{"formula": "rock-salt lead telluride", "sg": "Fm-3m", "xc": "AMSET without the carriers' screening of phonons (r2SCAN's bands fitted to HSE06's, with spin-orbit coupling)", "electron mobility at n = 10¹⁹ cm⁻³ and 600 K (AMSET) [cm²/(V s)]": 338}